DFT results

When HCOOH/Mo(110) is calculated with detailed balance with unit sticking on RPBE//rev-vdW-DF2 (remark: the same calculation in rev-vdW-DF2 missed its lab check on binding energies), the log10(k_des/s⁻¹) at 200 °C is 11.0, the log10(k_des/s⁻¹) at 300 °C is 12.1 and the log10(k_des/s⁻¹) at 400 °C is 12.9. When diffusion of the Si self-interstitial along the coincidence interface of tetragonal MoSi2(110) with Ti-terminated TiN(111) (4:9 coincidence cell, rotation angle 0.1°, TiN strained by 0.9% and 0.6%) is calculated with DFT (r2SCAN) (remark: this method missed its lab check; an idealized interface), the defect segregation energy, E_seg, from the MoSi2 bulk to the boundary (negative for attraction) is -2.38 eV. We ran ωB97M-V/C-PCM//B3LYP-D4 with no outer waters and a literature proton hydration energy on the aqueous equilibrium [AuCl2(H2O)2]⁺ ⇌ [AuCl2(OH)(H2O)] + H⁺ (remark: the same calculation in ωB97M-V/SMD missed its lab check) and found that its acidity constant pK_a at 25 °C is -12.5. When interstitial titanium in trigonal yttrium oxyfluoride (chemical potentials referenced to the elemental phases) is calculated with hybrid DFT (HSE06) (remark: a lower state may be missing; a hybrid suits this metal reservoir poorly; not checked against measurements), the formation energy E_f of the defect with charge 0 for a Fermi level at the top of the valence band is 4.65 eV. We ran B2GP-PLYP-D3(BJ)//ωB97X-D3(BJ) on gaseous OsH2 (name: osmium dihydride) (remark: the singlet is spin-contaminated, so the true gap is probably about twice this) and found that its relative electronic energy of the singlet (triplet = 0) is 0.35 eV. We ran DFT (r2SCAN) on an O atom (bonded to 3 In and 1 Ga; 2.59 Å from the defect) at interstitial H (charge -1; as H on metal; nearest metals In at 1.9 Å, Ga at 2.4 Å, In at 2.6 Å, Ga at 2.9 Å and In at 3.0 Å) in amorphous In-Ga mixed oxide with a molar In-to-Ga ratio of 2:1 (remark: such values missed their lab check; a learned potential made the glass; usually not the lowest form at this charge) and found that its C_Q (e²qQ/h) of ¹⁷O is -3.66 MHz and its electric field gradient asymmetry parameter is 0.40. We ran rev-vdW-DF2 on H_ad on free-standing ML h-BN (remark: not checked against measurements) and found that its binding energy of the free neutral atom to the sheet (positive if bound) is 0.07 eV. When gaseous ZnMe(OtBu) (name: (tert-butoxo)(methyl)zinc) is calculated with binary-encounter-Bethe (BEB) theory on Hartree-Fock orbitals with an ωB97M-V threshold (remark: not checked against measurements), the 10 eV total electron ionisation (EI) cross-section is 0.119 Å², the 12 eV total electron ionisation (EI) cross-section is 0.525 Å², the 15 eV total electron ionisation (EI) cross-section is 1.81 Å², the 20 eV total electron ionisation (EI) cross-section is 5.53 Å², the 30 eV total electron ionisation (EI) cross-section is 11.2 Å² and the 50 eV total electron ionisation (EI) cross-section is 16.2 Å². When the reaction HfCp(NMe2)3 → C11H22HfN3* + H* (by C-H scission; HfCp(NMe2)3 = (cyclopentadienyl)tris(dimethylamido)hafnium) at a full inhibitor layer of 3-hexyne (bound by hexyne → C6H9* + ½ H2; 2.7 per nm²) on clean copper (111) surface (slab cell with a surface area of 1.48 nm²) is calculated with rev-vdW-DF2//r2SCAN+rVV10 (remark: not checked against measurements; a product has no bond to the surface, and might desorb; the inhibitors move aside, over an unknown barrier), the E(adsorbed products) − E(separated reactants) is 0.79 eV. We ran r2SCAN+rVV10 on the reaction [S]* + Ta(NMe2)5 → NMe2* + [S]Ta(NMe2)4* (Ta(NMe2)5 = pentakis(dimethylamido)tantalum) at a full inhibitor layer of butanethiol (bound by BuSH → C4H9* + S* + ½ H2; 2.7 per nm²), less one molecule per cell, on clean tungsten (110) surface (slab cell with a surface area of 1.48 nm²) (remark: not checked against measurements) and found that its E(adsorbed products) − E(separated reactants) is -0.16 eV. We ran r2SCAN+rVV10 on wurtzite GaN co-doped with Ca (16.7% of cation sites) and Hf (16.7% of cation sites) ((0001) film, equibiaxial strain -2%, one SQS realization (Ga32Ca8Hf8N48), single polarization domain) (remark: not checked against measurements) and found that its piezoelectric stress constant e33 is 0.88 C/m2, its piezoelectric stress constant e31 is -0.70 C/m2, its piezoelectric stress constant e15 is -0.45 C/m2 and its clamped-film piezoelectric coefficient e31,f is -1.10 C/m2. When the transition state of the gas-phase ligand exchange Rh(CH2CHCH2)3 + SiH3N(CH3)2 → Rh(CH2CHCH2)2(N(CH3)2) + SiH3CH2CHCH2 (singlet path, step 1 of 2) is calculated with ωB97X-D3(BJ), the scissile Rh–C bond distance is 2.30 Å, the MBO of the Rh–C bond that breaks in the reaction is 0.74, the scissile Si–N bond distance is 1.86 Å, the MBO of the Si–N bond that breaks in the reaction is 0.72, the separation of the rhodium and nitrogen atoms between which the reaction forms a bond is 2.27 Å and the Rh-N Mayer bond order (bond formed by the reaction) is 0.29. We ran a collision-limit estimate on PBE0-D3(BJ) on the gas-phase reaction GeMe2(NH2)2 → GeMe(NH2)2 + Me (remark: not checked against measurements) and found that its log₁₀ of the upper-bound high-pressure-limit rate coefficient in s⁻¹ at 200 °C is -15.7, its log₁₀ of the upper-bound high-pressure-limit rate coefficient in s⁻¹ at 300 °C is -9.7 and its log₁₀ of the upper-bound high-pressure-limit rate coefficient in s⁻¹ at 400 °C is -5.4. We ran scalar-relativistic ωB97M-V on an isolated neutral Rb–Xe atom pair (pair energy minus the sum of the isolated-atom energies, lowest state found) (remark: not checked against measurements) and found that its energy relative to the separated atoms at R = 3.5 Å is 0.128 eV, its energy relative to the separated atoms at R = 3.75 Å is 0.067 eV and its energy relative to the separated atoms at R = 4 Å is 0.039 eV. When an O atom (bonded to 4 Zn; 3.18 Å from the defect) at an O vacancy (charge 0; the missing O was bonded to 2 Ga and 1 Zn; nearest metals Ga at 1.6 Å, Ga at 1.6 Å, Zn at 2.4 Å, Zn at 3.2 Å and Zn at 3.6 Å) in amorphous InGaZnO_x (In/Ga/Zn molar ratio 1/1/2) is calculated with DFT (r2SCAN) (remark: such values missed their lab check; a learned potential made the glass), the C_Q (e²qQ/h) of ¹⁷O is -2.64 MHz and the electric field gradient asymmetry parameter is 0.63. When a surface Rh atom (bonded to H and 9 Rh; level with the adsorbate-free surface's top heavy atom; one of 2 alike) beside reacted EtSH (split into C2H5S (on Rh) and H (on Rh)) on adsorbate-free Rh(111) (coverage 1.01 × 10¹⁴ cm⁻²) is calculated with RPBE ΔSCF on r2SCAN+rVV10 geometries (remark: its lab check passed, but had no case like this; other products may be lower), the rhodium 3d5/2 electron binding energy below the Fermi level after calibration against a single experimental peak is 306.81 eV and the Rh 3d5/2 binding energy shift relative to the substrate peak is -0.41 eV.